Formula	Space group	Functional	Calculated excess of the least direct gap over the band gap in mTASK [eV]
rock-salt CaO	Fm-3m	mTASK	0.37